At the DFT (PBEsol) level, Ca2PoTe [P4/mmm] shows an average volume per atom of 32.4 A^3/atom.